Calculated properties

- HfTi2Ni4Sb4 (I-42m), (110) slab, terminated by HfNi2Sb2 over Ni: r²SCAN work function 4.21 eV
- Ca2SiB2O7 (P-421m), (100) surface, ending in O over Ca, from the bulk band edges: r²SCAN electron affinity -0.26 eV
- MgPd2Cu (Fm-3m), (110) slab, terminated by MgPd2Cu over MgPd2Cu: r²SCAN tensile surface stress averaged over directions 1.5 N/m
- TiAuIn (F-43m), (100) slab, terminated by Au over TiIn, from the bulk band edges: HSE06 electron affinity 4.20 eV
- trigonal Se (P3121), V_{Se}: r2SCAN+rVV10 with HSE06 band edges (remark: From another starting structure this defect rearranged the whole cell, so a lower form exists, its energies are upper limits, and its levels may be wrong) zero phonon line (hole capture at charge -2) 1.04 eV, relaxation energy (hole capture at charge -2) 0.37 eV, mean phonon energy (hole capture at charge -2) 10 meV, lower bound on the Huang Rhys factor (hole capture at charge -2) 35.3, classical barrier to nonradiative capture (hole capture at charge -2) 0.31 eV, emission peak if radiative (hole capture at charge -2) 0.68 eV
- Mn3Al2B2 (Cmmm), (001) surface, ending in 3 Mn over Al2B2 and, on the other side, ending in Al2B2 over 3 Mn: r²SCAN mean surface energy 2.22 J/m², mean tensile surface stress averaged over directions 1.2 N/m
- La2ZnRhO6 (P21/c), (11-3) slab, terminated by O over 3 O: r²SCAN surface energy 1.25 J/m²
- Mg2CdZnSe4 (I-42m), V_{Zn}: r2SCAN+rVV10 with HSE06 band edges (remark: further charges may be stable) zero phonon line (electron capture at charge -1) 1.16 eV, relaxation energy (electron capture at charge -1) 0.48 eV, mean phonon energy (electron capture at charge -1) 24 meV, lower bound on the Huang Rhys factor (electron capture at charge -1) 19.8, classical barrier to nonradiative capture (electron capture at charge -1) 0.24 eV, emission peak if radiative (electron capture at charge -1) 0.68 eV
- Fe7C3 (P63mc), (10-10) slab, terminated by Fe over 2 Fe: r²SCAN moment within spheres of topmost atoms (Fe) 2.59 μB
- Chevrel-phase TbMo6S8, (01-12) slab, terminated by S over half a plane of S and Mo: r²SCAN surface energy 0.74 J/m²
- alpha-Zn2V2O7 (C2/c), (001) surface, ending in Zn over O, from the bulk band edges: HSE06 electron affinity 3.81 eV
- RbBaPS4 (Pnma), (011) slab, terminated by Rb over S, from the bulk band edges: HSE06 electron affinity 1.84 eV